First-principles data

According to HSE06 ΔSCF, a Si atom (bonded to 3 O at 1.56 to 1.66 Å and 1 F at 1.66 Å; bonded to the added F; 0.6 Å into the amorphous HfO2 from the SiO2/HfO2 interface nearest the channel's upper face) at an O vacancy with added F (charge +1; at the SiO2/HfO2 interface nearest the channel's upper face) in a stack of Si(001)/SiO2/HfO2 structure with lanthanum incorporated in the gate dielectric (remark: atoms' shifts narrowly missed their lab check; one small model of the interface; the frozen core made Si's shifts 12% too large in test molecules) has a Si 2p BE shift vs. the same atom without the defect of 1.50 eV.

At the PBEsol ΔSCF on HSE06 geometries level, a Si atom (bonded to 2 O at 1.63 to 1.64 Å and 2 Si at 2.32 to 2.37 Å; 4.4 Å from the defect's centre; 0.5 Å into the Si from the Si/SiO2 interface at the channel's upper face) at interstitial H (charge +1; 1.0 Å into the amorphous SiO2 from the Si/SiO2 interface at the channel's upper face) in a stack of ZrO2/SiO2 on a (001)-oriented silicon substrate (remark: atoms' shifts narrowly missed their lab check; one small model of the interface; the frozen core made Si's shifts 12% too large in test molecules) shows a Si 2p BE shift vs. the same atom without the defect of 0.21 eV, a Si 2p core-level shift in the initial-state approximation, with respect to the same atom in the absence of the defect of 0.24 eV and a Si 2p chemical shift due to final-state effects, relative to the same atom in the defect-free system of -0.03 eV.

At the PBEsol ΔSCF on HSE06 geometries level, a Si atom (bonded to 1 H at 1.43 Å and 3 N at 1.71 to 1.76 Å; bonded to the added H; 3.6 Å into the amorphous Si3N4 from the interface) at interstitial H (charge -1; 4.6 Å into the amorphous Si3N4 from the interface) in a stack of (001)Si/Si3N4 structure (remark: atoms' shifts narrowly missed their lab check; one small model of the interface; the frozen core made Si's shifts 12% too large in test molecules) shows a Si 2p BE shift vs. the same atom without the defect of -1.26 eV, a Si 2p core-level shift in the initial-state approximation, with respect to the same atom in the absence of the defect of -1.25 eV and a Si 2p chemical shift due to final-state effects, relative to the same atom in the defect-free system of -0.01 eV.

According to r2SCAN ΔSCF, a pair made of a silicon antisite on the carbon site and fluorine on the carbon site in 4H-SiC (P63mc, hexagonal) (4H polytype, charge +3, on the C site with 4 Si at 1.89 Å, atom: Si with 4 Si at 2.13 to 2.20 Å, part of the defect) (remark: such values missed their lab check; the frozen core may make Si's shifts 10 to 20% too large) has a Si 2p core-level binding energy shift relative to the average over Si sites in the perfect crystal of -1.68 eV, an initial-state contribution to the Si 2p core-level shift relative to the average over Si sites in the perfect crystal of -1.39 eV and a final-state relaxation contribution to the Si 2p BE shift from the perfect-lattice Si site average of -0.29 eV.

At the r2SCAN ΔSCF on HSE06 geometries level, a Si atom (bonded to 1 O at 1.66 Å and 3 Si at 2.34 to 2.39 Å; 2.4 Å from the defect's centre; 3.5 Å into the Si from the interface) at a Si vacancy (charge +2; 2.1 Å into the Si from the interface) in a stack of SiO2 on Si(001) under 1.5% biaxial tensile strain (remark: atoms' shifts narrowly missed their lab check; one small model of the interface; atoms move off their sites; the frozen core made Si's shifts 12% too large in test molecules) shows a ΔBE(Si 2p) vs. the interior mean of defect-free Si of 1.55 eV.

According to HSE06 ΔSCF, a Si atom (bonded to 1 H at 1.48 Å and 4 N at 1.79 to 2.08 Å; bonded to the added H; 1.3 Å into the amorphous Si3N4 from the interface at the N face (000-1) of GaN) at interstitial H (charge -1; 1.0 Å into the amorphous Si3N4 from the interface at the N face (000-1) of GaN) in a stack of Si3N4 on the polar faces of GaN (remark: atoms' shifts narrowly missed their lab check; one small model of the interface; the frozen core made Si's shifts 12% too large in test molecules) has a Si 2p BE shift (reference: mean peak position inside the amorphous Si3N4, defect absent) of -0.39 eV.

According to r2SCAN ΔSCF on HSE06 geometries, a Si atom (bonded to 1 H at 1.79 Å and 4 C at 1.89 to 1.93 Å; bonded to the added H; 6.4 Å into the 4H-SiC from the interface at the C face (000-1) of 4H-SiC) at interstitial H (charge -1; 7.0 Å into the 4H-SiC from the interface at the C face (000-1) of 4H-SiC) in a stack of atomistic model 3 of SiO2 on the basal planes of 4H-SiC (remark: atoms' shifts narrowly missed their lab check; one small model of the interface; the frozen core made Si's shifts 12% too large in test molecules) has a Si 2p core-level shift relative to the mean binding energy inside defect-free 4H-SiC of -0.55 eV.

According to PBEsol ΔSCF on HSE06 geometries, a Si atom (bonded to 1 Cl at 2.08 Å, 2 Ge at 2.34 Å and 1 Si at 2.46 Å; bonded to the added Cl; 0.8 Å into the Si0.75Ge0.25 from the Si0.75Ge0.25/SiO2 interface at the channel's lower face) at a Si dangling bond (backed by two Ge and one Si) with added Cl (charge 0; 0.1 Å into the Si0.75Ge0.25 from the Si0.75Ge0.25/SiO2 interface at the channel's lower face) in a stack of HfO2/SiO2 on Si0.75Ge0.25(001) strained to Si (remark: atoms' shifts narrowly missed their lab check; one small model of the interface; the alloy is an ordered stand-in; the frozen core made Si's shifts 12% too large in test molecules) has a Si 2p core-level shift relative to the mean binding energy inside defect-free Si0.75Ge0.25 of 0.69 eV, a Si 2p ΔBE (initial-state part, ref. mean BE inside Si0.75Ge0.25 without the defect) of 0.52 eV and a core-hole relaxation part of the Si 2p chemical shift with respect to the mean line inside the defect-free Si0.75Ge0.25 of 0.17 eV.

According to HSE06 ΔSCF, a Si atom (bonded to 1 O at 1.66 Å and 3 Si at 2.41 to 2.47 Å; 1.4 Å from the defect's centre; 0.6 Å into the Si from the interface) at an O vacancy (charge 0; 0.1 Å into the Si from the interface) in a stack of (001)Si/Si2N2O structure (remark: atoms' shifts narrowly missed their lab check; one small model of the interface; the frozen core made Si's shifts 12% too large in test molecules) has a ΔBE(Si 2p) vs. the interior mean of defect-free Si of 1.55 eV.

At the r2SCAN ΔSCF on HSE06 geometries level, a Si atom (bonded to 4 O at 1.60 to 1.65 Å; 4.8 Å from the defect's centre; 3.0 Å into the amorphous SiO2 from the interface) at interstitial H (charge +1; 4.8 Å into the amorphous SiO2 from the interface) in a stack of SiO2 on Si0.75Ge0.25(001) strained to Si (remark: atoms' shifts narrowly missed their lab check; one small model of the interface; the alloy is an ordered stand-in; the frozen core made Si's shifts 12% too large in test molecules; includes this model's interface dipole) shows a Si 2p core-level shift relative to the mean binding energy inside defect-free Si0.75Ge0.25 of 4.64 eV.

At the r2SCAN ΔSCF on HSE06 geometries level, a Si atom (bonded to 1 H at 1.58 Å, 1 O at 1.66 Å, 1 F at 1.70 Å and 2 Si at 2.34 to 2.39 Å; bonded to the added F; 0.9 Å into the Si from the interface) at a regular Si-Si bond with added F (charge -1; 1.0 Å into the Si from the interface) in a stack of Si4O5N2 on Si(001) (remark: atoms' shifts narrowly missed their lab check; one small model of the interface; atoms move off their sites; a bond of the stack has broken; the frozen core made Si's shifts 12% too large in test molecules) shows a Si 2p BE shift vs. the same atom without the defect of -0.63 eV.

According to r2SCAN ΔSCF on HSE06 geometries, a Si atom (bonded to 4 O at 1.61 to 1.67 Å; 4.1 Å from the defect's centre; 1.2 Å into the amorphous SiO2 from the interface) at an O vacancy with added N (charge +5; 0.9 Å into the amorphous InGaZnO4 from the interface) in a stack of amorphous SiO2/amorphous InGaZnO4 heterostructure (remark: atoms' shifts narrowly missed their lab check; one small model of the interface; includes a wider rearrangement of the stack; an unsure alignment; atoms move off their sites; the frozen core made Si's shifts 12% too large in test molecules) has a Si 2p BE shift (reference: mean peak position inside the amorphous SiO2, defect absent) of 0.79 eV.

According to HSE06 ΔSCF on r2SCAN geometries, a pair made of silicon on the gallium site and magnesium on the gallium site in zinc-blende GaAs (F-43m, cubic) (charge 0, atom: Si with 4 As at 2.35 to 2.40 Å, part of the defect) (remark: such values missed their lab check; one k-point can split like atoms by about 0.3 eV; the frozen core may make Si's shifts 10 to 20% too large) has a Si 2p XPS chemical shift vs. Si on the Ga site (q = +1) of -0.27 eV.

According to PBEsol ΔSCF on HSE06 geometries, a Si atom (bonded to 3 O at 1.62 to 1.64 Å and 1 Si at 2.39 Å; 1.7 Å from the defect's centre; 4.3 Å into the amorphous SiO2 from the interface at the N face (000-1) of GaN) at an O vacancy (charge 0; 2.7 Å into the amorphous SiO2 from the interface at the N face (000-1) of GaN) in a stack of SiO2 on the polar planes of GaN (remark: atoms' shifts narrowly missed their lab check; one small model of the interface; the frozen core made Si's shifts 12% too large in test molecules) has a Si 2p BE shift vs. the same atom without the defect of -0.58 eV, a Si 2p core-level shift in the initial-state approximation, with respect to the same atom in the absence of the defect of -0.04 eV and a Si 2p chemical shift due to final-state effects, relative to the same atom in the defect-free system of -0.54 eV.

At the HSE06 ΔSCF level, a Si atom (bonded to 3 N at 1.77 to 1.86 Å; 0.0 Å from the defect's centre; 5.2 Å into the amorphous Si3N4 from the interface at the N face (000-1) of Al0.25Ga0.75N) at a Si dangling bond (backed by three N) (charge -1; 5.2 Å into the amorphous Si3N4 from the interface at the N face (000-1) of Al0.25Ga0.75N) in a stack of Si3N4 on the polar planes of Al0.25Ga0.75N (remark: atoms' shifts narrowly missed their lab check; one small model of the interface; the frozen core made Si's shifts 12% too large in test molecules) shows a Si 2p BE shift (reference: mean peak position inside the amorphous Si3N4, defect absent) of -2.54 eV.

At the r2SCAN ΔSCF level, a pair made of interstitial nickel and a substitutional indium impurity in diamond cubic Si (charge +1, atom: Si with 1 Ni at 2.32 Å, 3 Si at 2.33 to 2.36 Å and 1 In at 2.73 Å, 2.3 Å from the defect) (remark: such values missed their lab check; one k-point can split like atoms by about 0.3 eV; the frozen core may make Si's shifts 10 to 20% too large; less sure, as charge may have moved towards the hole) shows a Si 2p XPS chemical shift relative to the defect-free host of 0.12 eV and a final-state contribution to the Si 2p core-level shift relative to the perfect crystal of -0.25 eV.

According to HSE06 ΔSCF, a Si atom (bonded to 4 O at 1.60 to 1.68 Å; 2.2 Å from the defect's centre; 1.0 Å into the amorphous SiO2 from the SiO2/Hf0.5Zr0.5O2 interface nearest the channel's lower face) at interstitial H (charge +1; 1.0 Å into the amorphous Hf0.5Zr0.5O2 from the SiO2/Hf0.5Zr0.5O2 interface nearest the channel's lower face) in a stack of Hf0.5Zr0.5O2/SiO2 on Si(001) (remark: atoms' shifts narrowly missed their lab check; one small model of the interface; the frozen core made Si's shifts 12% too large in test molecules) has a Si 2p BE shift vs. the same atom without the defect of 1.09 eV.

At the r2SCAN ΔSCF level, interstitial iridium in α-quartz SiO2 (charge +3, atom: Si with 4 O at 1.56 to 1.71 Å, 2.8 Å from the defect) (remark: such values missed their lab check; the frozen core may make Si's shifts 10 to 20% too large) shows a Si 2p XPS chemical shift relative to the defect-free host of 3.36 eV, an initial-state contribution to the Si 2p core-level shift relative to the perfect crystal of 3.52 eV and a final-state contribution to the Si 2p core-level shift relative to the perfect crystal of -0.16 eV.

According to HSE06 ΔSCF, a Si atom (bonded to 2 Si at 2.37 Å and 1 Ge at 2.56 Å; 2.0 Å from the defect's centre; 0.8 Å into the Si from the interface) at a Si vacancy (charge 0; 0.7 Å into the Si0.5Ge0.5 from the interface) in a stack of fully strained Si0.5Ge0.5 epilayer on (001)-oriented silicon (remark: atoms' shifts narrowly missed their lab check; one small model of the interface; the frozen core made Si's shifts 12% too large in test molecules; includes this model's interface dipole) has a Si 2p core-level shift relative to the mean binding energy inside defect-free Si0.5Ge0.5 of 0.18 eV.

According to r2SCAN ΔSCF, a pair made of silicon on the indium site and cadmium on the indium site in zinc-blende InP (F-43m, cubic) (charge 0, atom: Si with 4 P at 2.26 to 2.30 Å, part of the defect) (remark: such values missed their lab check; one k-point can split like atoms by about 0.3 eV; the frozen core may make Si's shifts 10 to 20% too large) has a Si 2p XPS chemical shift vs. Si on the In site (q = +1) of -0.30 eV, an initial-state term of ΔEB(Si 2p) (reference: Si on the In site, defect charge +1) of -0.31 eV and a final-state contribution to the Si 2p core-level shift relative to Si on the In site in charge state +1 of 0.01 eV.

At the r2SCAN ΔSCF on HSE06 geometries level, a Si atom (bonded to 3 O at 1.60 to 1.65 Å and 1 Si at 2.58 Å; 1.4 Å from the defect's centre; 3.4 Å into the amorphous SiO2 from the interface) at an O vacancy (charge 0; 3.1 Å into the amorphous SiO2 from the interface) in a stack of amorphous Hf0.5Zr0.5O2/amorphous SiO2 heterostructure (remark: atoms' shifts narrowly missed their lab check; one small model of the interface; the frozen core made Si's shifts 12% too large in test molecules) shows a Si 2p BE shift vs. the same atom without the defect of -0.64 eV.

At the PBEsol ΔSCF on HSE06 geometries level, a Si atom (bonded to 1 O at 1.68 Å and 2 Si at 2.41 Å; 2.2 Å from the defect's centre; 0.2 Å into the Si from the interface) at an O vacancy with added 2 H (charge +2; 1.4 Å into the amorphous HfO2 from the interface) in a stack of (001)Si/HfO2 structure (remark: atoms' shifts narrowly missed their lab check; one small model of the interface; the passivant doesn't stay bonded at the defect; the frozen core made Si's shifts 12% too large in test molecules) shows a ΔBE(Si 2p) vs. the interior mean of defect-free Si of 1.12 eV, an initial-state (IS) core-level shift ΔEIS of Si 2p, with the mean binding energy inside the defect-free silicon taken as zero of 0.98 eV and a Si 2p XPS shift, screening part (ref. average peak position inside defect-free silicon) of 0.14 eV.

According to r2SCAN ΔSCF, Si on Al's site next to Zn on Al's site in α-Al2O3 (R-3c) (charge 0, atom: Si with 6 O at 1.82 Å, part of the defect) (remark: such values missed their lab check; the frozen core may make Si's shifts 10 to 20% too large) has a Si 2p XPS chemical shift vs. Si on the Al site (q = +1) of -0.62 eV, an initial-state term of ΔEB(Si 2p) (reference: Si on the Al site, defect charge +1) of -0.62 eV and a final-state contribution to the Si 2p core-level shift relative to Si on the Al site in charge state +1 of 0.00 eV.

At the r2SCAN ΔSCF level, Si on La's site next to a vacancy of O in hexagonal La2O3 (P-3m1) (charge +3, on the O site with 6 La at 2.73 Å and the O site with 4 La at 2.37 to 2.45 Å, atom: Si with 4 O at 1.66 to 1.68 Å, part of the defect) (remark: such values missed their lab check; the frozen core may make Si's shifts 10 to 20% too large) shows a Si 2p XPS chemical shift vs. Si on the La site (q = +1) of 0.17 eV, an initial-state term of ΔEB(Si 2p) (reference: Si on the La site, defect charge +1) of 0.17 eV and a final-state contribution to the Si 2p core-level shift relative to Si on the La site in charge state +1 of 0.00 eV.